r²SCAN shifted to the HSE06 gap predicts that Ag₃SeF (P2₁/c) has a refractive index at long wavelengths of 3.10, an electronic permittivity of 9.60, a refractive index at 589 nm of 3.28, a birefringence at long wavelengths of 0.798, a birefringence at 589 nm of 1.109 and an onset of direct absorption at 1 per μm of 0.72 eV.
r²SCAN+U shifted to the HSE06 gap predicts that FrNiCoF₆ (Imma) has a refractive index at long wavelengths of 1.64, an electronic permittivity of 2.70, a refractive index at 589 nm of 1.70, a birefringence at long wavelengths of 0.062, a birefringence at 589 nm of 0.089 and an onset of direct absorption at 1 per μm of 2.51 eV.
r²SCAN shifted to the HSE06 gap+SOC gives Na₃Sr₃Bi₂Sb (P6̄2m) a refractive index at long wavelengths of 3.10, an electronic permittivity of 9.64, a refractive index at 589 nm of 4.01, a birefringence at long wavelengths of 0.054, a birefringence at 589 nm of 0.669 and an onset of direct absorption at 1 per μm of 0.95 eV.
r²SCAN+rVV10 shifted to the HSE06 gap predicts that Cs₂DyCl₅ (Pnma) has a refractive index at long wavelengths of 1.69, an electronic permittivity of 2.85, a refractive index at 589 nm of 1.71, a birefringence at long wavelengths of 0.006, a birefringence at 589 nm of 0.007 and a Abbe number of 44.
r²SCAN+U shifted to the HSE06 gap predicts that CsUBr₆ (R3̄m) has a refractive index at long wavelengths of 1.89, an electronic permittivity of 3.57, a refractive index at 589 nm of 1.99, a birefringence at long wavelengths of 0.022, a birefringence at 589 nm of 0.023 and an onset of direct absorption at 1 per μm of 2.80 eV.
r²SCAN shifted to the HSE06 gap gives La₂Fe₂S₅ (Cmc2₁) a refractive index at long wavelengths of 2.87, an electronic permittivity of 8.26, a refractive index at 589 nm of 3.94, a birefringence at long wavelengths of 0.483, a birefringence at 589 nm of 2.585 and an onset of direct absorption at 1 per μm of 2.00 eV.
r²SCAN shifted to the HSE06 gap gives Li₄RhSnO₆ (C2) a refractive index at long wavelengths of 2.24, an electronic permittivity of 5.04, a refractive index at 589 nm of 2.76, a birefringence at long wavelengths of 0.436, a birefringence at 589 nm of 2.959 and an onset of direct absorption at 1 per μm of 1.87 eV.
r²SCAN+rVV10 shifted to the HSE06 gap predicts that Cs₃SbBr₆ (P4₂/m) has a refractive index at long wavelengths of 1.97, an electronic permittivity of 3.90, a refractive index at 589 nm of 2.07, a birefringence at long wavelengths of 0.009, a birefringence at 589 nm of 0.005 and a Abbe number of 13.